Computed values

Calculations on wurtzite-structure AlN containing 16.7 at.% calcium and 16.7 at.% zirconium relative to total cations ((0001) film at +2% biaxial strain, one quasi-random Al32Ca8Zr8N48 cell, lowest unconstrained path found for polarization reversal in 48 formula units) with PBEsol (remark: not checked against measurements) yield a transition-state energy for polarization switching, relative to the initial polar state of 35.2 meV per formula unit.
With r2SCAN+rVV10, we obtain for polar orthorhombic (Pca21) HfO₂ with Y on 9.38% of the cation sites and V on 9.38% of the cation sites (stress-free, one quasi-random Hf26Y3V3O64 cell, uniform polarization reversal through the tetragonal structure) (remark: not checked against measurements) a transition-state energy for polarization switching, relative to the initial polar state of 45.1 meV per formula unit, a total energy change on polarization reversal with the dopant configuration frozen of 8.2 meV per formula unit and a spontaneous polarization P_s (half the switched charge along c) of 40.3 μC/cm².
With r²SCAN, we obtain for polar orthorhombic (Pca21) HfO₂ with Ca on 3.12% of the cation sites and W on 3.12% of the cation sites (stress-free, one quasi-random Hf30CaWO64 cell, uniform polarization reversal through the tetragonal structure) (remark: not checked against measurements; probably an upper bound) a transition-state energy for polarization switching, relative to the initial polar state of 65.8 meV per formula unit.
Calculations on HfO₂:Y (Pca2₁, 6.25% cation-site substitution, 1.56% of O sites vacant for charge balance) ((001) film at 0% biaxial strain, one quasi-random Hf30Y2O63 cell, uniform polarization reversal through the tetragonal structure) with r2SCAN+rVV10 (remark: not checked against measurements; the tetragonal structure is no minimum here, so the path may pass by others) yield a transition-state energy for polarization switching, relative to the initial polar state of 70.6 meV per formula unit, a total energy change on polarization reversal with the dopant configuration frozen of 18.0 meV per formula unit and a spontaneous polarization P_s (half the switched charge along c) of 49.0 μC/cm².
With HSE06 on r2SCAN+rVV10 geometries, we obtain for HfO₂:Sc (Pca2₁, 6.25% cation-site substitution, 1.56% of O sites vacant for charge balance) ((111) film at 0% biaxial strain, one quasi-random Hf30Sc2O63 cell, uniform polarization reversal with the polar and spacer layers swapping roles) (remark: not checked against measurements) a transition-state energy for polarization switching, relative to the initial polar state of 66.5 meV per formula unit.
With PBEsol, we obtain for polar orthorhombic (Pca21) Hf0.5Zr0.5O2 with Ca on 6.25% of the cation sites and compensating vacancies on 3.12% of the O sites ((001) film at -2% biaxial strain, one quasi-random Hf15Zr15Ca2O62 cell, lowest unconstrained path found for polarization reversal in 32 formula units) (remark: not checked against measurements; the path passes a structure below both polar states) a transition-state energy for polarization switching, relative to the initial polar state of 17.4 meV per formula unit.
With LDA, we obtain for wurtzite AlN with Mg on 16.7% of the cation sites and Hf on 16.7% of the cation sites ((0001) film at +3% biaxial strain, one quasi-random Al32Mg8Hf8N48 cell, uniform polarization reversal through the layered hexagonal structure) (remark: not checked against measurements) a transition-state energy for polarization switching, relative to the initial polar state of 53.9 meV per formula unit, a total energy change on polarization reversal with the dopant configuration frozen of -6.7 meV per formula unit and a spontaneous polarization P_s (half the switched charge along c) of 91.4 μC/cm².
Calculations on wurtzite-structure AlN containing 8.33 at.% calcium and 8.33 at.% titanium relative to total cations ((0001) film at +1% biaxial strain, one quasi-random Al40Ca4Ti4N48 cell, lowest unconstrained path found for polarization reversal in 48 formula units) with HSE06 on r2SCAN+rVV10 geometries (remark: not checked against measurements) yield a transition-state energy for polarization switching, relative to the initial polar state of 66.6 meV per formula unit.